Calculated properties

Crystal  Space group  Method  Remark  Result
CaIrO3  C2/m  r²SCAN  -  surface energy weighted by Wulff facet area fractions 1.15 J m⁻²; area fraction of the dominant facet family in the Wulff shape 31 %; flatness of the Wulff construction 1.31; elongation of the Wulff shape 1.05; sphericity of the Wulff shape 0.88; energy of formation for a particle 5 nanometres in size -1.695 eV atom⁻¹
KCuO2  Cmcm  r2SCAN+U  -  surface energy weighted by Wulff facet area fractions 0.37 J m⁻²; area fraction of the dominant facet family in the Wulff shape 68 %; flatness of the Wulff construction 1.71; elongation of the Wulff shape 3.57; sphericity of the Wulff shape 0.69; energy of formation for a particle 5 nanometres in size -1.074 eV atom⁻¹
cubic perovskite TaRbO$_3$  -  r²SCAN  with most of the surface rearranged  surface energy weighted by Wulff facet area fractions 0.75 J m⁻²; area fraction of the dominant facet family in the Wulff shape 65 %; flatness of the Wulff construction 1; elongation of the Wulff shape 1; sphericity of the Wulff shape 0.97; energy of formation for a particle 5 nanometres in size -2.755 eV atom⁻¹
Ga$_4$Si$_9$P$_{10}$Te$_3$  Pm-3  r2SCAN+rVV10  with most of the surface rearranged  surface energy weighted by Wulff facet area fractions 0.64 J m⁻²; flatness of the Wulff construction 1; elongation of the Wulff shape 1; sphericity of the Wulff shape 0.96; energy of formation for a particle 5 nanometres in size -0.091 eV atom⁻¹